Computed values

When C_N at the 180° (10-10) domain wall in wurtzite AlN (defect of charge -1 at the zigzag IDB*, one per 94 Å² of wall, crystal biaxially strained by +4% in the basal plane) is calculated with HSE06 on r²SCAN+rVV10 geometries (remark: not checked against measurements; uncorrected for its images' field, which can attract the wall), the defect-to-DW binding energy (positive means attraction) is 0.044 eV and the magnitude of ΔE between the domains on either side of the wall is 0.000 eV.

When $\mathrm{Zr_{Ge}}$ in α-GeSe [Pnma, No. 62] is calculated with r²SCAN+rVV10 with HSE06 band edges, the ZPL (e⁻ capture at q = +2) is 0.76 eV, the Franck-Condon shift d$_{FC}$ for capture of an electron by a center of charge +2 is 0.42 eV, the mean phonon energy ħω for electron capture at q = +2 is 8 meV, the lower bound on the HR factor for electron capture at charge +2 is 50.3 and the classical activation energy for non-radiative electron capture by a centre of charge +2 is 0.07 eV.

We ran ωB97M-V//ωB97X-D3(BJ) on the gas-phase oxidative addition Ir(Me-amd)(CO)2 + H2 → IrH2(Me-amd)(CO)2 (Me-amd: N,N'-dimethylacetamidinate) (remark: this method missed its lab check on activation energies) and found that its activation enthalpy ΔH‡ at 298 K for the singlet pathway from isolated reactants is 71.8 kJ/mol.

We ran BEEF-vdW on rescaled rev-vdW-DF2 geometries on F-substituted Ru(10-10) (one host atom replaced in the top layer) (F moves off-site on relaxation) (remark: the same calculation in rev-vdW-DF2 missed its lab check on pure metals) and found that its formation energy of substitutional F on the Ru site relative to HF(g) − 1/2 H$_2$(g) and Ru(s) is 0.32 eV and its solute segregation energy (zero at the corresponding site 4.6 Å deep, negative where this site is more stable) is -4.01 eV.

We ran PBE0-D3(BJ)//ωB97X-D3(BJ) on the gas-phase dissociative electron attachment e⁻ + Ga(CH2SiMe3)Cl2 → GaCl2⁻ + CH2SiMe3 (remark: not checked against measurements) and found that its minimum energy thermochemically required for the reaction at 0 K is 0.22 eV.

When an O atom (bonded to 1 Ga and 2 Zn; 3.61 Å from the defect) at an O vacancy (charge +2; the missing O was bonded to 2 Ga and 2 Zn; nearest metals Zn at 1.6 Å, Zn at 2.1 Å, Ga at 2.4 Å, Ga at 2.9 Å and Zn at 3.1 Å) in amorphous Ga-Zn-O with Ga:Zn = 1:2 is calculated with HSE06 on r²SCAN geometries (remark: such values missed their lab check; a learned potential made the glass; includes a lasting rearrangement of the glass), the ¹⁷O quadrupole coupling constant (C_Q) is 5.06 MHz.

We ran transition-state theory on HSE06-D3(BJ)//r²SCAN+rVV10 (no better than guessing on published processes) on the initial uptake of tricarbonyl(2,3-dimethylbutadiene)ruthenium with no inhibitor on Si(100)-(2×1), with one Cl on each dimer atom versus methylated amorphous SiO2 (a model of SiOCH), with 2.8 Si-CH3 and 1.4 OH per nm² (precursor pressure at the surface 10 Pa) (remark: r2SCAN+rVV10 missed its lab check on sticking probabilities; first steps on ideal surfaces, not a film's selectivity; one patch of a glass that a learned potential made; the slab may have a lower form; this approach missed its lab check on selectivity; uptake on Cl-terminated Si may be too low; uptake on SiOCH may be too low) and found that its log10 of the uptake rate on Cl-terminated Si normalized to that on SiOCH at 150 °C is -6.3.

When adsorbed cyclo-CH(CH$_3$)CH$_2$CH$_2$CH$_2$CH$_2$CH$_2$ on the (110) surface of molybdenum is calculated with rev-vdW-DF2, the change in zero-point vibrational energy (ZPVE) upon adsorption is -0.08 eV, the net Bader charge of the adsorbate is -0.07 e, the ΔΦ$_{ads}$ at an area of 1.12 nm² per adsorbate is -0.76 eV and the maximum harmonic vibrational wavenumber of the adsorbate is 2987 cm^-1.

When an isolated Ag⁰–Ta⁰ atom pair (lowest electronic state found, relative to the separated-atom limit) is calculated with scalar-relativistic Hartree-Fock (remark: not checked against measurements; lacks spin-orbit coupling, which matters here), the two-body interaction energy at 1.8 Å separation is 8.960 eV, the two-body interaction energy at 2 Å separation is 4.151 eV, the two-body interaction energy at 2.2 Å separation is 1.671 eV and the two-body interaction energy at 2.4 Å separation is 0.425 eV.

When an isolated F⁰–Sb⁰ atom pair (lowest-energy spin-unrestricted solution found) is calculated with scalar-relativistic Hartree-Fock (remark: unlike r2SCAN's), the net number of unpaired electrons at 0.4 Å is 2, the net number of unpaired electrons at 0.45 Å is 2 and the net number of unpaired electrons at 0.5 Å is 2.

When O vacancy in the vicinity of the a-InGaZnO$_4$/a-SiO$_2$ interface (a-SiO$_2$ side, 1.5 Å from interface 2, site with 2 Si nearest neighbors, Fermi level at the valence band maximum of a-InGaZnO$_4$, O$_2$ molecule reference) is calculated with r²SCAN (remark: one site in one model; not converged with the cell's size; not checked against measurements), the defect formation energy E$_f$ for q = +1 is 2.88 eV.

When the surface reaction OH(ads) → H(ads) + O(ads) on Al-terminated Al$_3$Ti(110) is calculated with harmonic transition-state theory on optB88-vdW//rev-vdW-DF2 (remark: the same calculation in rev-vdW-DF2 missed its lab check on barriers), the log10 of the forward rate constant in s⁻¹ at 200 °C is 8.5, the log10 of the forward rate constant in s⁻¹ at 300 °C is 9.3, the log10 of the forward rate constant in s⁻¹ at 400 °C is 9.8 and the log10 k$_b$ (s⁻¹ per site, unit coverages) at 300 °C is 1.7.

When a Zn atom (bonded to 5 O; to 4 O without the defect; 3.17 Å from the defect) at interstitial H (charge -1; as a hydroxyl; nearest metals Ga at 2.4 Å, Ga at 2.5 Å, Zn at 2.5 Å, Zn at 3.2 Å and In at 3.4 Å) in amorphous InGaZnO4 of low density (4.75 g/cm³) is calculated with HSE06 on r²SCAN geometries (remark: such values missed their lab check; a learned potential made the glass; metals trap two of the electrons, and in HSE06 such forms are almost never as stable as charge +1; includes a lasting rearrangement of the glass), the ⁶⁷Zn quadrupole coupling constant (C_Q) is 25.1 MHz.

We ran rev-vdW-DF2//r²SCAN+rVV10 on the reaction Hf(OiPr)4 → C12H27HfO4* + H* (by C-H scission; Hf(OiPr)4 = tetraisopropoxohafnium) at a full inhibitor layer of bis(dimethylamino)dimethylsilane (bound by SiMe2(NMe2)2 → SiC4H12N* + C2H6N*; 1.3 per nm²) on clean W(110) surface (slab cell with a surface area of 1.48 nm²) (remark: not checked against measurements; an unconfirmed saddle; the inhibitors move aside, over an unknown barrier) and found that its transition-state energy relative to the separated reactants is 0.69 eV, its reaction barrier from the adsorbed state is 1.51 eV and its transition-state destabilization by the inhibitor (positive if raised), inhibited minus uninhibited surface at their respective best sites is 3.46 eV.

When the gas-phase ion-pair formation e⁻ + Ga(OEt)3 → Ga(OEt)2⁻ + OEt⁺ (rearranged) + e⁻ is calculated with r²SCAN-D4//ωB97X-D3(BJ) (remark: not checked against measurements), the minimum energy thermochemically required for the reaction at 0 K is 7.75 eV.

When SiHCl$_3$ on Si-terminated C54-TiSi$_2$(111) is calculated with rev-vdW-DF2 (remark: this method missed its lab check on binding energies; an adsorbed state has a lower form, perhaps behind a barrier; a pose with a barely broken bond is lower; some starts fell apart, so it may be short-lived), the G$_{ads}$ (harmonic), 10 Pa, 200 °C is 0.82 eV, the G$_{ads}$ (harmonic), 10 Pa, 300 °C is 1.05 eV and the G$_{ads}$ (harmonic), 10 Pa, 400 °C is 1.28 eV.